Simulation summary

Compound & Space group & System & Theory & Remark & Result \\
\hline
(0001) Mg₂P₂Se₆ surface & R3̄ & - & band alignment in G0W0 (on r2SCAN's bands) & - & G₀W₀ ionisation potential (IP) 7.28 eV; G0W0 electron affinity of the most stable surface 3.67 eV \\
MgCdSi2P4 & I-4 & (110) surface, against: GaP & band alignment in G0W0 (on r2SCAN's bands) & - & G₀W₀ ionisation potential (IP) 6.39 eV; EA (G0W0) 4.05 eV; G₀W₀ CBO vs. GaP -0.30 eV; one-shot GW hole barrier ΔE_v from GaP 0.23 eV; limiting band-offset barrier for carriers from GaP (G₀W₀) -0.30 eV \\
(010) gallium(I) bromide surface & Cmcm & - & band alignment in G0W0 (on r2SCAN's bands) & - & G₀W₀ ionisation potential (IP) 6.04 eV; G0W0 electron affinity of the most stable surface 3.49 eV \\
(101) BiScO₄ surface & P2/c & - & band alignment in G0W0 (on r2SCAN's bands) & about 1.3 eV less on a face of like energy & G₀W₀ ionisation potential (IP) 8.02 eV; G0W0 electron affinity of the most stable surface 5.30 eV \\
(0001) Tl₂ZrI₆ surface & R3̄ & - & band alignment in G0W0 (on r2SCAN's bands) & - & G₀W₀ ionisation potential (IP) 7.28 eV; G0W0 electron affinity of the most stable surface 4.14 eV \\
MgHgSn2P4 & I-4 & (100) surface & band alignment in G0W0 (on r2SCAN's bands) & - & G₀W₀ ionisation potential (IP) 6.22 eV; G0W0 electron affinity of the most stable surface 4.84 eV \\
NaCaBr3 & R-3 & (10-10) surface, atoms: as cut & band alignment in G0W0 (on r2SCAN's bands) & - & G₀W₀ ionisation potential (IP) 7.75 eV; EA (G0W0) 0.31 eV \\
Li2BeSiO4 & Pc & (010) surface & band alignment in G0W0 (on r2SCAN's bands) & - & G₀W₀ ionisation potential (IP) 9.19 eV; G0W0 electron affinity of the most stable surface -0.66 eV \\
(100) LuAP perovskite surface & - & atoms: as cut & band alignment in G0W0 (on r2SCAN's bands) & - & G₀W₀ ionisation potential (IP) 9.61 eV; EA (G0W0) 0.75 eV \\
(001) scheelite-type hafnium germanate surface & - & - & band alignment in G0W0 (on r2SCAN's bands) & - & G₀W₀ ionisation potential (IP) 9.38 eV; EA (G0W0) 2.51 eV; G0W0 driving force for photocatalytic hydrogen evolution at pH 7 1.52 eV; E(O2/H2O) − E_VBM (G0W0, pH 7) 4.12 eV; limiting overpotential available for splitting neutral water at the most stable facet from one-shot GW 1.52 eV \\
(310) Ra₃SrTi₄O₁₂ surface & I4mm & - & band alignment in G0W0 (on r2SCAN's bands) & the crystal distorts in a learned potential & G₀W₀ ionisation potential (IP) 6.41 eV; EA (G0W0) 2.83 eV \\
(110) ordered Cd₀.₂₅Zn₀.₇₅S surface & P4̄3m & - & band alignment in G0W0 (on r2SCAN's bands) & - & G₀W₀ ionisation potential (IP) 7.26 eV; EA (G0W0) 4.00 eV; G0W0 driving force for photocatalytic hydrogen evolution at pH 7 0.02 eV; E(O2/H2O) − E_VBM (G0W0, pH 7) 2.01 eV; limiting overpotential available for splitting neutral water at the most stable facet from one-shot GW 0.02 eV \\